formula, case, functional, ground-state partial charge on Rh from Bader analysis [e], "Bader atomic charge q(Rh) in the core-hole final state, hole charge counted [e]"
clean Rh(111), "surface Rh atom (bonded to 9 Rh, and to C of the adsorbate; 0.1 Å above the adsorbate-free surface's top heavy atom) beside intact adsorbed HCHO, coverage 1.01 per nm²", r²SCAN on r²SCAN+rVV10 geometries, 0.04, -0.09